{"compound": "GaN", "space_group": "P63mc", "system": "wurtzite structure, in shear on (11-22) along [11-2-3], other stresses relaxed", "method": "r²SCAN", "relative volume change at 1.4% shear strain [%]": 0.0, "relative volume change at 3.5% shear strain [%]": 0.0, "relative volume change at 7% shear strain [%]": -0.1, "relative volume change at 10.5% shear strain [%]": -0.2, "relative volume change at 14% shear strain [%]": -0.3, "relative volume change at 17.5% shear strain [%]": -0.5}
{"compound": "Ir", "space_group": "Fm-3m", "system": "under a constant hydrostatic tension of 2 GPa, in shear on (111) along [11-2], other stresses relaxed, stress and strain counted from the hydrostatic state", "method": "r²SCAN", "remark": "past the first instability in r2SCAN", "relative volume change at 12.2% shear strain [%]": 0.8, "relative volume change at 14% shear strain [%]": 1.0, "relative volume change at 15% shear strain [%]": 1.2, "relative volume change at 17.5% shear strain [%]": 1.5}
{"compound": "cubic Cu (copper)", "space_group": "Fm3̄m", "system": "uniaxial deformation normal to the (110) planes, Poisson effect suppressed", "method": "r²SCAN", "volumetric strain at a tensile strain of 1.2% [%]": 1.2, "volumetric strain at a tensile strain of 3% [%]": 3.0, "volumetric strain at a tensile strain of 6% [%]": 6.0, "volumetric strain at a tensile strain of 9% [%]": 9.0, "volumetric strain at a tensile strain of 12% [%]": 12.0}
{"compound": "trigonal SiO₂ (silicon(IV) oxide)", "space_group": "P3₁21", "system": "α-quartz structure, uniaxial tension along [101̄1], all other stress components relaxed", "method": "r²SCAN", "remark": "the indices depend on the axes' setting, which may be turned 180° about c from the usual one", "volumetric strain at a tensile strain of 27.5% [%]": 9.2, "volumetric strain at a tensile strain of 30% [%]": 10.1, "volumetric strain at a tensile strain of 32.5% [%]": 11.5, "volumetric strain at a tensile strain of 35% [%]": 12.6, "volumetric strain at a tensile strain of 37.5% [%]": 14.6}
{"compound": "hexagonal SiC (carborundum)", "space_group": "P6₃mc", "system": "4H, uniaxial tensile stress along [101̄1]", "method": "r²SCAN", "volumetric strain at a tensile strain of 1% [%]": 0.7, "volumetric strain at a tensile strain of 2.5% [%]": 1.8, "volumetric strain at a tensile strain of 5% [%]": 3.6, "volumetric strain at a tensile strain of 7.5% [%]": 5.3, "volumetric strain at a tensile strain of 10% [%]": 7.2, "volumetric strain at a tensile strain of 12.5% [%]": 9.0}
{"compound": "cubic NbN (niobium(III) nitride)", "space_group": "Fm3̄m", "system": "under uniaxial tension along [111], all other stress components relaxed", "method": "r²SCAN", "remark": "in r2SCAN the structure is unstable, or nearly so, even before it's strained", "volumetric strain at a tensile strain of 60% [%]": 31.4}
{"compound": "AlN", "space_group": "P63mc", "system": "ordered alloy with B on 1 of 6 Al sites, wurtzite structure, neutral Al5BN6 cell of symmetry P31m, in shear on (10-10) along [-12-10], other stresses relaxed", "method": "r²SCAN", "relative volume change at 1.4% shear strain [%]": 0.0, "relative volume change at 3.5% shear strain [%]": 0.0, "relative volume change at 7% shear strain [%]": -0.1, "relative volume change at 10.5% shear strain [%]": -0.2, "relative volume change at 14% shear strain [%]": -0.4, "relative volume change at 17.5% shear strain [%]": -0.8}
{"compound": "cubic CoSi₂ (cobalt disilicide)", "space_group": "Fm3̄m", "system": "fluorite structure, under hydrostatic tensile loading", "method": "r²SCAN", "volumetric strain at 0.8% mean normal strain [%]": 2.4, "volumetric strain at 2% mean normal strain [%]": 6.1, "volumetric strain at 4% mean normal strain [%]": 12.5, "volumetric strain at 6% mean normal strain [%]": 19.1, "volumetric strain at 8% mean normal strain [%]": 26.0, "volumetric strain at 10% mean normal strain [%]": 33.1}
{"compound": "C", "space_group": "Fd-3m", "system": "in tension along [210], other stresses relaxed", "method": "r²SCAN", "volumetric strain at a tensile strain of 15% [%]": 13.5, "volumetric strain at a tensile strain of 17.5% [%]": 15.8}
{"compound": "Si (elemental silicon)", "space_group": "Fd3̄m", "system": "ordered alloy with Sn substituting for 1 of 32 Si atoms, charge-neutral Si₃₁Sn cell with I4̄3m symmetry, sheared on the (111) plane in the [112̄] direction, remaining stresses relaxed to zero", "method": "r²SCAN", "relative volume change at 21% shear strain [%]": -1.6, "relative volume change at 24.5% shear strain [%]": -2.2, "relative volume change at 28% shear strain [%]": -2.9, "relative volume change at 31.5% shear strain [%]": -3.7, "relative volume change at 35% shear strain [%]": -4.7, "relative volume change at 38.5% shear strain [%]": -5.7}
{"compound": "W", "space_group": "Im-3m", "system": "in tension along [111], other stresses relaxed", "method": "r²SCAN", "volumetric strain at a tensile strain of 15% [%]": 6.2, "volumetric strain at a tensile strain of 17.5% [%]": 7.4, "volumetric strain at a tensile strain of 20% [%]": 8.6, "volumetric strain at a tensile strain of 22.5% [%]": 9.8, "volumetric strain at a tensile strain of 25% [%]": 10.8, "volumetric strain at a tensile strain of 27.5% [%]": 11.7}
{"compound": "cubic RuSi (ruthenium monosilicide)", "space_group": "Pm3̄m", "system": "under uniaxial tension along [110], all other stress components relaxed", "method": "r²SCAN", "volumetric strain at a tensile strain of 1% [%]": 0.3, "volumetric strain at a tensile strain of 2.5% [%]": 0.9, "volumetric strain at a tensile strain of 5% [%]": 2.1}
{"compound": "cubic Al (aluminium)", "space_group": "Fm3̄m", "system": "compression ∥ [110], all other σ_ij = 0", "method": "r²SCAN", "remark": "past the peak, where the crystal may have given way; past the first instability in r2SCAN", "relative volume change at 25.5% compressive strain [%]": -2.4}
{"compound": "cubic Ge (germanium)", "space_group": "Fd3̄m", "system": "biaxial tension, ε_xx = ε_yy, σ_zz = 0, z ⊥ (100)", "method": "r²SCAN", "ΔV/V_0 at 0.8% biaxial strain [%]": 1.0, "ΔV/V_0 at 2% biaxial strain [%]": 2.6, "ΔV/V_0 at 4% biaxial strain [%]": 5.1, "ΔV/V_0 at 6% biaxial strain [%]": 7.5, "ΔV/V_0 at 8% biaxial strain [%]": 9.7, "ΔV/V_0 at 10% biaxial strain [%]": 11.7}
{"compound": "cubic Mo (molybdenum)", "space_group": "Im3̄m", "system": "under uniaxial tension along [111], all other stress components relaxed", "method": "r²SCAN", "volumetric strain at a tensile strain of 1% [%]": 0.3, "volumetric strain at a tensile strain of 2.5% [%]": 0.9, "volumetric strain at a tensile strain of 5% [%]": 1.8, "volumetric strain at a tensile strain of 7.5% [%]": 2.7, "volumetric strain at a tensile strain of 10% [%]": 3.5, "volumetric strain at a tensile strain of 12.5% [%]": 4.4}
{"compound": "cubic TaN (tantalum(III) nitride)", "space_group": "Fm3̄m", "system": "under uniaxial tension along [110], all other stress components relaxed", "method": "r²SCAN", "remark": "in r2SCAN the structure is unstable, or nearly so, even before it's strained", "volumetric strain at a tensile strain of 7.5% [%]": 1.1}